SOGGA predicts that AlGa4As4Sb (R3m) has a calculated gap between filled and empty levels of 0.000 eV. PBEsol predicts that an antimony-for-germanium substitution in La6SiGe2Se3 (P-1) (substituted fraction x = 1/6) has a calculated gap between filled and empty levels of 0.000 eV. HSEsol predicts that Nb2Ga3Al3 (P-4m2) has a calculated gap between filled and empty levels of 0.000 eV. LDA predicts that an aluminum-for-germanium substitution (site 2 of 3) in ordered Sn0.25Ge0.75Te (Pm) (substituted fraction x = 1/12) has a calculated gap between filled and empty levels of 0.000 eV.